Computed values

1. Mg$_4$Ag$_3$In intermetallic (P4/mmm), thallium dopant on an indium site, 1/4 substitution: hybrid DFT (HSE06) D(E) averaged from about 0.4 eV below to about 0.4 eV above E$_F$ 0.234 states/eV per atom
2. manganese oxide Mn$_5$O$_8$ (R$\bar{3}$m), nitrogen dopant on an oxygen site (3-fold site), 1/16 substitution: DFT (PBEsol) D(E) averaged from about 0.4 eV below to about 0.4 eV above E$_F$ 0.397 states/eV per atom, spin polarisation in the vicinity of the Fermi level -36.25 %, total magnetic moment per cell 31.52 μ_B, largest local magnetic moment (spin contribution) 3.644 μ_B
3. TiVCSi (Pmm2), neutral vanadium on the titanium site (12-fold site), periodic cell with 32 atoms: hybrid DFT (HSE06) D(E) averaged from about 0.4 eV below to about 0.4 eV above E$_F$ 0.406 states/eV per atom
4. scandium silicide Sc$_5$Si$_3$ (P6$_3$/mcm), hafnium dopant on a scandium site (8-fold site), 1/30 substitution: MS1 D(E) averaged from about 0.4 eV below to about 0.4 eV above E$_F$ 0.586 states/eV per atom
5. TiPtS$_3$Te (P3m1), arsenic dopant on a sulfur site (site 3 of 3), doped with 16.7% arsenic: rev-vdW-DF2 D(E) averaged from about 0.4 eV below to about 0.4 eV above E$_F$ 0.514 states/eV per atom
6. TiRh$_3$ intermetallic (Pm$\bar{3}$m), copper dopant on a rhodium site, doped with 16.7% copper: hybrid DFT (HSE06) D(E) averaged from about 0.4 eV below to about 0.4 eV above E$_F$ 0.558 states/eV per atom
7. Mg2Pd9In (P4/mmm), neutral In-on-Pd antisite (site 4 of 4), 24-atom cell: hybrid DFT (HSE06) D(E) averaged from about 0.4 eV below to about 0.4 eV above E$_F$ 0.495 states/eV per atom
8. Ge$_3$Sb$_2$SeTe$_5$ (Cm), neutral copper interstitial defect, periodic cell with 33 atoms: r2SCAN+rVV10 D(E) averaged from about 0.4 eV below to about 0.4 eV above E$_F$ 0.350 states/eV per atom
9. NbSnPtS6 (P3m1): rev-vdW-DF2 D(E) averaged from about 0.4 eV below to about 0.4 eV above E$_F$ 0.231 states/eV per atom
10. zirconium tantalum tin selenide ZrTaSn$_2$Se$_8$ (P2/m): DFT (r2SCAN) D(E) averaged from about 0.4 eV below to about 0.4 eV above E$_F$ 0.228 states/eV per atom
11. lanthanum iron zinc carbide La$_2$FeZnC (P4/mmm): DFT (PBEsol) D(E) averaged from about 0.4 eV below to about 0.4 eV above E$_F$ 0.703 states/eV per atom, polycrystalline shear modulus in the Voigt-Reuss-Hill approximation 43.79 GPa, E$_{Hill}$ 113.7 GPa, elastic stiffness c11 184.7 GPa, elastic stiffness c12 34.62 GPa, elastic stiffness c13 32.13 GPa
12. La2BiO2 (I4/mmm), Ce substituting for La, 10% Ce: DFT (PBEsol) (remark: doubtful: the average over energy may be far from the value at the Fermi level itself, and can even change the other way) D(E) averaged from about 0.4 eV below to about 0.4 eV above E$_F$ 0.630 states/eV per atom
13. Sb3AsTe3 (C2/m): DFT (r2SCAN) D(E) averaged from about 0.4 eV below to about 0.4 eV above E$_F$ 0.156 states/eV per atom
14. HfZr2TaSe8 (P2/m), neutral Hf-on-Zr antisite (site 2 of 2), 24-atom cell: HSE12 D(E) averaged from about 0.4 eV below to about 0.4 eV above E$_F$ 0.219 states/eV per atom
15. ordered Sr$_{4.5}$Ca$_{0.5}$Si$_3$ (C2/m), neutral strontium vacancy (site 1 of 3), periodic cell with 32 atoms: HSE12s D(E) averaged from about 0.4 eV below to about 0.4 eV above E$_F$ 0.533 states/eV per atom
16. ordered Zr$_{0.25}$Ti$_{1.75}$C (Pm), neutral carbon vacancy (site 1 of 3), periodic cell with 36 atoms: hybrid DFT (HSE06) D(E) averaged from about 0.4 eV below to about 0.4 eV above E$_F$ 0.506 states/eV per atom
17. La$_8$SiBi$_5$ (I$\bar{4}$), neutral bismuth vacancy (site 1 of 2), periodic cell with 28 atoms: hybrid DFT (HSE06) D(E) averaged from about 0.4 eV below to about 0.4 eV above E$_F$ 0.823 states/eV per atom
18. Ti$_{13}$Mo$_{13}$Si$_2$C$_{24}$ (R3), small pair separation: DFT (r2SCAN) (remark: doubtful: the cells may differ in a second way, such as a distortion that only some of them made, so their differences needn't come from the stated change) D(E) averaged from about 0.4 eV below to about 0.4 eV above E$_F$ 0.115 states/eV per atom
19. scandium copper germanide ScCuGe (P$\bar{6}$2m), indium dopant on a germanium site (next to 6 Cu and 3 Sc), doped with 11.1% indium: HISS D(E) averaged from about 0.4 eV below to about 0.4 eV above E$_F$ 0.167 states/eV per atom
20. Ba$_2$Rh intermetallic (P$\bar{3}$m1), neutral rhodium vacancy (site 2 of 2), periodic cell with 36 atoms: WC D(E) averaged from about 0.4 eV below to about 0.4 eV above E$_F$ 0.608 states/eV per atom
21. yttrium copper silicide YCuSi (Pmmm): DFT (LDA) D(E) averaged from about 0.4 eV below to about 0.4 eV above E$_F$ 0.475 states/eV per atom
22. lanthanum platinum aluminum silicide LaPt$_2$AlSi (P4/nmm): DFT (r2SCAN) D(E) averaged from about 0.4 eV below to about 0.4 eV above E$_F$ 0.625 states/eV per atom
23. strontium gallium silicide SrGaSi (I4$_1$md), barium dopant on a strontium site, 1/10 substitution: DFT (LDA) D(E) averaged from about 0.4 eV below to about 0.4 eV above E$_F$ 0.453 states/eV per atom
24. ScZn$_2$ intermetallic (P$\bar{6}$2m), neutral scandium vacancy, periodic cell with 27 atoms: HISS D(E) averaged from about 0.4 eV below to about 0.4 eV above E$_F$ 0.427 states/eV per atom